Calculated properties

Q: What does DFT-r2SCAN give for the Mg17Si12 (211) surface (I-43m, no. 217)?
A: The surface energy γ is 0.50 J/m^2.

Q: What does r²SCAN+rVV10 give for the PtGe5As2 (10-1) surface (P-1, no. 2)?
A: The surface energy γ is 1.08 J/m^2.

Q: What does DFT-r2SCAN give for the SrCu2O2 (31-1) surface (C2/m, no. 12)?
A: The surface energy γ is 0.55 J/m^2.

Q: What does DFT-r2SCAN give for the (20-21) surface of TiTaAuN (P63mc)?
A: The surface energy γ is 1.87 J/m^2.

Task: estimate the r²SCAN+rVV10 result for the RbGaSe2 (111) surface (C2/c, no. 15).
Answer: surface energy γ 0.42 J/m^2

Task: estimate the DFT-r2SCAN result for the Pt7IrO15F (10-10) surface (P31, no. 144) (remark: may be polar).
Answer: surface energy γ 1.64 J/m^2

Q: What does DFT-r2SCAN give for the pyroxene-type BiGaO3 (001) surface?
A: The surface energy γ is 0.66 J/m^2.

Task: estimate the r²SCAN+rVV10 result for the Rh2Ge3Te3 (10-11) surface (R-3, no. 148).
Answer: surface energy γ 0.95 J/m^2

Q: What does DFT-r2SCAN give for the (311) surface of Zr6Pd16Si7 (Fm-3m)?
A: The surface energy γ is 1.73 J/m^2.

Task: estimate the DFT-r2SCAN result for the (01-18) surface of Al2Hf5N3 (R-3m).
Answer: surface energy γ 1.93 J/m^2

Task: estimate the DFT-r2SCAN result for the RbTaTeO6 (301) surface (Imma, no. 74) (remark: may be polar).
Answer: surface energy γ 1.24 J/m^2

Q: What does DFT-r2SCAN give for the (111) surface of TiNb2Co2NiSi3 (Pnma) (no spin)?
A: The surface energy γ is 2.70 J/m^2.

Task: estimate the DFT-r2SCAN result for the ZrV17B36 (10-11) surface (P6/mmm, no. 191).
Answer: surface energy γ 2.59 J/m^2

Task: estimate the DFT-r2SCAN result for the AgTiO2F perovskite (101) surface (alt. termination) (remark: perhaps lowered by a distortion).
Answer: surface energy γ 0.77 J/m^2

Task: estimate the r²SCAN+rVV10 result for the PdW18S35 (10-13) surface (P3m1, no. 156) (remark: may be polar).
Answer: surface energy γ 1.14 J/m^2

Task: estimate the DFT-r2SCAN result for the (001) surface of Sc2NiAs (Amm2) (no spin).
Answer: surface energy γ 1.23 J/m^2

Task: estimate the DFT-r2SCAN result for the V3WRe5Al (101) surface (I4/mmm, no. 139).
Answer: surface energy γ 3.53 J/m^2

Q: What does DFT-r2SCAN give for the ThTc3B2 (11-20) surface (P6/mmm, no. 191)?
A: The surface energy γ is 2.14 J/m^2.

Task: estimate the DFT-r2SCAN result for the Sr2Ca3LaCu2Zn4Si6 (132) surface (C2/m, no. 12).
Answer: surface energy γ 0.97 J/m^2

Task: estimate the DFT-r2SCAN result for the (10-17) surface of RbKSn2O3 (R-3m).
Answer: surface energy γ 0.44 J/m^2

Task: estimate the DFT-r2SCAN result for the Ta2NiRu (110) surface (Cmcm, no. 63).
Answer: surface energy γ 2.53 J/m^2

Task: estimate the DFT-r2SCAN result for the Pb2AlNbO6 (11-20) surface (Fm-3m, no. 225) (remark: may be polar).
Answer: surface energy γ 2.79 J/m^2

Task: estimate the DFT-r2SCAN result for the Ca2Pt (010) surface (Pnma, no. 62).
Answer: surface energy γ 0.70 J/m^2

Q: What does DFT-r2SCAN give for the V5B12 (01-18) surface (R-3m, no. 166)?
A: The surface energy γ is 3.25 J/m^2.

Task: estimate the DFT-r2SCAN result for the (312) surface of Cr2B (I4/mcm) (no spin).
Answer: surface energy γ 3.79 J/m^2

Task: estimate the DFT-r2SCAN result for the ScNbFeAl3 (10-11) surface (R3m, no. 160).
Answer: surface energy γ 1.64 J/m^2

Task: estimate the DFT-r2SCAN result for the Ni2RhGe3 (111) surface (Cmmm, no. 65) (ISPIN = 1).
Answer: surface energy γ 1.40 J/m^2

Q: What does r²SCAN+rVV10 give for the NaCuSnTe2 (101) surface (Pnma, no. 62)?
A: The surface energy γ is 0.28 J/m^2.

Task: estimate the DFT-r2SCAN result for the (10-10) surface of Ta5Os8Ir27 (P-6m2).
Answer: surface energy γ 2.88 J/m^2

Task: estimate the DFT-PBEsol result for the Ti3WC4 (20-23) surface (P63/mmc, no. 194) (remark: perhaps lowered by a distortion).
Answer: surface energy γ 3.15 J/m^2

Task: estimate the DFT-r2SCAN result for the V3WRe4OsAl (101) surface (I4/mmm, no. 139).
Answer: surface energy γ 3.41 J/m^2

Q: What does DFT-r2SCAN give for the Ni2In-type MnPtGa (10-13) surface?
A: The surface energy γ is 1.33 J/m^2.